DFT results

| Compound | Symmetry | System | Method | Result |
|---|---|---|---|---|
| trigonal Ga3N2As | P3m1 | - | PET-MAD-S 1.6 (machine-learned potential) | lowest optical phonon at the zone centre (negative if imaginary) 39.27 cm⁻¹ |
| cubic Sc2IrCu | Fm-3m | +0.8% biaxial strain in the (110) plane | MACE-MPA-0 (machine-learned potential) | lowest optical phonon at the zone centre (negative if imaginary) 73.40 cm⁻¹ |
| monoclinic NaAgF2 | P2_1/m | -1% uniaxial strain along [100] | r²SCAN | lowest optical phonon at the zone centre (negative if imaginary) 61.15 cm⁻¹; mean electronic relative permittivity 2.875; long-wavelength refractive index (mean over directions) 1.696 |
| MgPbF6 | Fm-3m | - | PET-MAD-S 1.6 (machine-learned potential) | lowest optical phonon at the zone centre (negative if imaginary) -74.95 cm⁻¹ |
| cubic Mg3BeTe4 | P-43m | - | PET-OMat-S+D3(BJ) (machine-learned potential) | lowest optical phonon at the zone centre (negative if imaginary) 52.33 cm⁻¹ |
| rhombohedral In4Se3S | R3m | at 2 GPa | HSE06+D3(BJ) | lowest optical phonon at the zone centre (negative if imaginary) 29.70 cm⁻¹ |
| rutile GeO2 | P4_2/mnm | +4.5% shear strain between [001] and [110] | HSE12s | lowest optical phonon at the zone centre (negative if imaginary) 180.0 cm⁻¹ |
| orthorhombic GaAl3PAs3 | Amm2 | +1.5% biaxial strain in the (001) plane | r²SCAN | lowest optical phonon at the zone centre (negative if imaginary) 72.39 cm⁻¹; mean lattice thermal conductivity at 300 K 44.84 W/(m K); mean lattice thermal conductivity at 300 K with a single isotope of each element 45.58 W/(m K) |